Computed values

compound & symmetry & theory & surface energy σ [J m⁻²] \\
\hline
Cu$_{2}$Nb$_{4}$O$_{11}$(001) surface & Cc, #9 & r2SCAN+U & 0.9 \\